DFT results

NaMnW2O8 [P2/c, No. 13] was studied in PBE+U, where its lattice parameter a equals 10.03 angstrom, its b equals 5.898 angstrom, its cell parameter along the c axis equals 5.053 angstrom and its ∠(a, c) of the conventional cell equals 92.00 degrees.
Within r²SCAN, a sheet of GeO (remark: doubtful) is found to have a lattice parameter a of 4.394 angstrom.
V5BGe3 [P63/mcm] was studied in PBE, where its lattice parameter a equals 7.351 angstrom and its cell parameter along the c axis equals 4.942 angstrom.
Within PBE+D3(BJ), NbWS2Se2 [P3m1, No. 156] is found to have a lattice parameter a of 3.284 angstrom, a cell parameter along the c axis of 12.30 angstrom, a density of 7.209 g/cm³ and an average nearest-neighbor distance ⟨d_NN⟩ of 2.477 angstrom.
Within PBEsol, Lu2MnS4 [Fd-3m, No. 227] is found to have a lattice parameter a of 10.75 angstrom, a density of 5.705 g/cm³, an average nearest-neighbor distance ⟨d_NN⟩ of 2.467 angstrom, a distance from sulfur to the closest atom in its first coordination shell of 2.394 angstrom and a longest S–X distance (X = first-shell neighbor) of 2.649 angstrom. When it is measured, a = 10.921 Å (spinel) and the density is 5.44 g/cm³ (spinel).
Cs2CuF6 [Fm-3m] (-1% uniaxial strain along [111]) was studied in PBE, where its lattice parameter a equals 9.109 angstrom, its density equals 3.896 g/cm³, its average nearest-neighbor distance ⟨d_NN⟩ equals 2.174 angstrom, its distance from cesium to the closest atom in its first coordination shell equals 3.229 angstrom, its longest Cs–X distance (X = first-shell neighbor) equals 3.259 angstrom and its ⟨ε_⊥⟩ equals 0.318 %. In the lab, unstrained Cs2CuF6 (K2PtCl6 type, Fm-3m) shows a = 8.876 Å.
Within PBEsol, Ga2CS [R3m, No. 160] is found to have a lattice parameter a of 3.504 angstrom, a cell parameter along the c axis of 18.35 angstrom, a density of 4.684 g/cm³, an average nearest-neighbor distance ⟨d_NN⟩ of 2.086 angstrom, a distance from carbon to the closest atom in its first coordination shell of 1.971 angstrom and a longest C–X distance (X = first-shell neighbor) of 2.053 angstrom.
Within PBE, ordered Rb0.5K0.5Cl [P4/mmm, No. 123] is found to have a lattice parameter a of 3.917 angstrom, a cell parameter along the c axis of 15.70 angstrom, a density of 2.696 g/cm³, an average nearest-neighbor distance ⟨d_NN⟩ of 3.384 angstrom, a distance from potassium to the closest atom in its first coordination shell of 3.358 angstrom and a longest K–X distance (X = first-shell neighbor) of 3.366 angstrom. Experiment gives Rb0.5K0.5Cl (alloy, rock salt, Fm-3m) a density of 2.434 g/cm³ (300 K, X-ray density).